DFT results

HSE06 predicts that Al1 Au4 Ti3 (I4/mmm) (remark: doubtful: it includes the strain energy of another functional's geometry) has a formation energy from the elements of -0.43 eV/atom.
LAK gives P10 Si7 Sr1 (P1) a formation energy from the elements of -0.32 eV/atom.
SevenNet-l3i5 (machine-learned potential) predicts that As4 Fe1 (C2/m) has a formation energy from the elements of -0.15 eV/atom.
r2SCAN-L gives As1 Ca4 Cs4 P1 Sb2 (I4mm) a formation energy from the elements of -0.97 eV/atom.
PBEsol predicts that Al2 B3 Ga1 In2 P8 (P222) has a formation energy from the elements of -0.15 eV/atom.
HSE06 predicts that Al3 C3 Hf4 Ti2 (C2/c) has a formation energy from the elements of -0.80 eV/atom.
r²SCAN gives Au5 Fe1 Pd6 (Cmmm) a formation energy from the elements of -0.13 eV/atom.
r²SCAN gives O1 Si1 Y1 (R3̄m) a formation energy from the elements of -2.38 eV/atom.